Ti2SrPbO6 [Amm2, orthorhombic] was studied in PBEsol, where its average volume per atom equals 12 Å3/atom. Within rigid-ion Morse (force field), Zn3Mg2O5 [Imm2, orthorhombic] is found to have a min. optical phonon freq. at Γ (imag. as negative) of 79.46 1/cm. ZrHf2Sr3O9 [P-3m1, trigonal] was studied in SevenNet-0 (machine-learned potential) (remark: without LO-TO splitting), where its highest Γ-point phonon frequency equals 817 1/cm. Zn4Mn3Re [P4/mmm, tetragonal] was studied in MACE-MPA-0 (machine-learned potential), where its elastic tensor component C11 equals 105.5 GPa, its elastic tensor component C12 equals 145.2 GPa, its elastic tensor component C13 equals 112.3 GPa, its elastic tensor component C33 equals 176.4 GPa and its elastic tensor component C44 equals 97.42 GPa. Within PBE, HfTaV2S8 [P2/m] (remark: doubtful: the cells may be in different spin or electronic states, so their differences needn't come from the stated change) is found to have a DOS within ~0.4 eV of EF of 0.485 states/eV per atom. ZnSrF4 [P4/mmm, tetragonal] was studied in PBEsol, where its mass density equals 4.871 g/cm3, its average nearest-neighbor distance equals 2.275 angstrom, its a-axis length equals 3.765 angstrom, its c equals 5.507 angstrom and its average distance from the Zn site to its 8 nearest neighbors equals 2.245 angstrom. Within optB88-vdW, In3P2Sb [Imm2, orthorhombic] is found to have a formation energy from the elements of -0.2 eV/atom. Within PBE, TaNbNi6 [Pmm2] is found to have a formation energy from the elements of -0.3 eV/atom.